Computed values

We ran r2SCAN+rVV10 on KLiNp2Te4 (Cmcm) and found that its net spin moment is 1.00 μ_B/atom.
When AgPdS2O8 (C2/m, No. 12) is calculated with DFT (r2SCAN), the formation energy per atom is -1.04 eV atom⁻¹.
When cesium nickel cobalt fluoride (Cs2NiCo3F12) (C2/m, No. 12) is calculated with r2SCAN+U, the hole effective mass mh* at 3° from [001] is 15 m0.
We ran hybrid DFT (HSE06) on strontium lanthanum copper selenide (SrLaCuSe3) (Pnma, No. 62) and found that its calculated smallest direct gap is 1.87 eV and its calculated band gap with SOC is 1.83 eV.
When Sc6MgIn5 intermetallic (Immm, No. 71) is calculated with DFT (r2SCAN), the volume-normalised absorption cross-section of a small spherical particle in water over 400–700 nm is 17 μm²/μm³ and the volume-normalised absorption cross-section of a small spherical particle in water over 700–1350 nm is 3.9 μm²/μm³.
We ran DFT (r2SCAN) on Sr3IO6 (R-3, No. 148) and found that its formation energy per atom is -2.12 eV atom⁻¹.
We ran DFT (r2SCAN) on double perovskite NbScCa2O6 and found that its absolute value of eQV_zz/h at the scandium nucleus is 3.31 MHz, its maximum scandium nuclear quadrupole resonance (NQR) frequency is 0.641 MHz, its Vzz at the Nb nucleus is -1.73 ×10²¹ V/m², its Nb quadrupolar asymmetry parameter ηQ is 0.94, its absolute value of eQV_zz/h at the niobium nucleus is 13.4 MHz and its maximum niobium nuclear quadrupole resonance (NQR) frequency is 2.06 MHz.
We ran DFT (r2SCAN) on Ca5In4Ga intermetallic (P4/mmm, No. 123) and found that its average partial charge on calcium by Bader partitioning is 1.31 e, its average partial charge on indium by Bader partitioning is -1.29 e and its average partial charge on gallium by Bader partitioning is -1.38 e.